Computed values

| crystal | method | remark | result |
|---|---|---|---|
| elementary step IrHCl2* + * → IrCl2* + H* on Ir(111) | rev-vdW-DF2 | this method missed its lab check | activation barrier from the adsorbed reactant 0.37 eV |
| electron-attachment-induced fragmentation of vapor-phase InHI2 into InI2⁻ and neutral H | CCSD(T)//ωB97X-D3(BJ) | not checked against measurements | thermochemical threshold energy at 0 K -0.62 eV |